Simulation summary

PbAg2IrF8 in P2/m, no. 10 by PBEsol => net spin moment 0.08 Bohr magnetons per atom
YSc2Al2N5 in C2/m, no. 12, (001) plane strained biaxially by -1% by r²SCAN => atomic volume 10.7 Å³ per atom
Pt5Cu7 in Cmmm, no. 65, in the unit cell of Ni5Cu7 by SevenNet-l3i5 (machine-learned potential) => Voigt–Reuss–Hill shear modulus 71.89 GPa, Young's modulus E in the Hill approximation 203.6 GPa, polycrystalline Poisson's ratio ν (Hill average) 0.416, longitudinal sound speed in the polycrystalline material 5.346 km s⁻¹, polycrystalline transverse sound velocity 2.027 km s⁻¹, Debye temperature ΘD from the average sound velocity 305.7 K
C8H10INO in P-1, no. 2 by SevenNet-0+D3(BJ) (machine-learned potential) => formation enthalpy -0.31 eV per atom